Computed values

| formula | symmetry | system | method | remark | result |
|---|---|---|---|---|---|
| ordered W$_{0.25}$Mo$_{0.75}$Te$_2$ | Imm2, orthorhombic | at 4.5 GPa | HSEsol | - | theoretical lowest direct band-gap energy E$_{dir}$ 1.270 eV |
| Au2GePSb | Amm2 | - | SevenNet-0 (machine-learned potential) | doubtful: it relaxed to a cell whose proportions differ from the given one's by over 8% | lowest optical phonon frequency at Γ (imaginary shown as negative) -28.28 cm^-1 |
| ordered Mo$_{0.75}$W$_{0.25}$S$_2$ | Imm2, orthorhombic | -2% biaxial strain in the (010) plane | optB88-vdW | - | average volume per atom 17.9 A^3/atom |
| V$_4$ZrCN$_4$ | R3m, rhombohedral | at 7.5 GPa | PBE | - | average volume per atom 9.2 A^3/atom |